Calculations on Cu6GeWSe8 (F-43m) with PET-OMAD-S (machine-learned potential) yield a bulk modulus of 54 GPa.